Compound  Space group  Case  Theory  Remark  Formation energy [eV]
NbSi4C5  I-4m2  neutral Si-on-Nb antisite, 50-atom cell, from the pure elements  DFT (r2SCAN)  doubtful: the cells may differ in a second way, such as a distortion that only some of them made, so their differences needn't come from the stated change  -1.70